Calculated properties

[PBEsol] (110)-oriented AlCuIrHf surface [F4̄3m], 11.0 Å thick: surface energy σ = 1.86 J m⁻²
[PBEsol] double perovskite NbCoSr₂O₆ [Fm3̄m], neutral vacant strontium site, supercell of 40 atoms (remark: doubtful): total spin moment m_s of the cell = 2 μB
[LDA] AgBaSb [P6₃/mmc], nickel-for-silver substitution, 1 of 8 replaced (remark: doubtful: the moment doesn't fit the electron count, so bands are partly filled on this k-mesh): total spin moment m_s of the cell = 0.555 μB, largest on-site spin moment = 0.296 μB
[PBEsol+SOC] (110)-oriented Ti₂UO₆ surface [C2/m], 6.8 Å thick: total magnetic moment per atom = 0.18 μB/atom
[HSE06] Cu3AgTiTe4 [I222]: average distance between Ag and its 4 nearest neighbours = 2.770 Å
[rSCAN] InAl₃N₄ [Pm3̄m]: formation energy referenced to the Fm3̄m phases of InN and AlN = 289.7 meV atom⁻¹
[PBEsol] Pb₃GeSi₁₄C₂ [Pm]: volume = 20.6 Å³/atom
[PBEsol] CoFe₃ [Cmmm], neutral vacant iron site (site 1 of 3), supercell of 32 atoms: density of states N(E) averaged over approximately E_F ± 0.4 eV = 0.823 states/eV per atom, degree of spin polarisation around E_F = -1.20 %, total spin moment m_s of the cell = 69.68 μB, largest on-site spin moment = 2.586 μB